With r²SCAN+rVV10, we obtain for monoclinic WSb$_{2}$O$_{8}$ [Pc, No. 7] a bulk modulus of 117 GPa.
With r²SCAN, we obtain for Nb3Ag [Cmmm] a bulk modulus of 156 GPa.
With r²SCAN, we obtain for ZnIn3SnP5 [C222] a bulk modulus of 70 GPa.
Calculations on Y2Cu2O5 [Pmmn] with r²SCAN+U yield a bulk modulus of 119 GPa.